intermetallic Hf2NiAg [Fm-3m, cubic] by HSE06 → calculated electronic band gap 0.0 eV
Cs2PuCl6 [P-3m1] by LDA+U → calculated electronic band gap 1.7 eV